At the r²SCAN+rVV10 level, SrHf(BO3)2 (P-31c) shows a volume of 12.1 Å³ per atom.